Simulation summary

TmCrS₃ (space group P6₃22, #182) was studied in DFT (r2SCAN), where its mass density equals 5.06 g cm⁻³ and its energy above the convex hull of competing phases equals 41 meV/atom.
MnTiO4 (space group I41md) was studied in r2SCAN+U, where its magnetic moment per atom equals 0.00 μB per atom.
Within r2SCAN+rVV10, Ca₂CuTa₃N₆ (space group R-3m, #166) is found to have a volume of 12.1 Å³/atom.
(PH2F2)(BF4) (space group P1) was studied in r2SCAN+rVV10, where its B_0 equals 14 GPa.
Within DFT (r2SCAN), wurtzite beryllium telluride is found to have a mass density of 4.99 g cm⁻³, an energy above the convex hull of competing phases of 6 meV/atom and an atomisation energy per atom of 3.49 eV atom⁻¹. Experiment gives BeTe (F-43m) a cohesive energy of 661 kJ/mol (heats of formation). Experiment gives BeTe (zincblende, F-43m) a density of 5.09 g/cm³ (calculated (X-ray) density).
Within hybrid DFT (HSE06), pyrochlore lanthanum hafnate is found to have a calculated electronic band gap of 5.98 eV. Experiment gives La2Hf2O7 (Fd-3m) a band gap of 5.6 eV (film, photoconductivity).
beta-cadmium tellurite (space group Pnma, #62) (temperature: 300) was studied in Boltzmann equation in r2SCAN, where its mean fractional phonon linewidth ⟨Γ/ω⟩ at T = 300 K from r²SCAN equals 5.4 % and its proportion of the phonon thermal conductivity due to interband tunnelling at 300 K in r2SCAN equals 47 %.
Ti₄CN₃ (space group R-3m, #166) was studied in r2SCAN, from the optical spectrum, where its plasma frequency of the Drude term equals 6.32 eV.
Within DFT (r2SCAN), the (116) surface plane of Fe₈Co₃Pt (space group I4/mmm, #139) is found to have a workfunction of 4.86 eV.
Within DFT (r2SCAN), NaAgF₄ (space group I4/mcm, #140) is found to have a G of 23 GPa and a Young's modulus E of 58 GPa.
The (213) surface plane of PdZn₃ (space group I4/mmm, #139) was studied in DFT (r2SCAN), where its surface formation energy equals 1.28 J/m^2.
Within DFT (r2SCAN), the (10-1) surface of Mn2Al3Ge (space group C2) is found to have a surface formation energy of 1.15 J/m^2.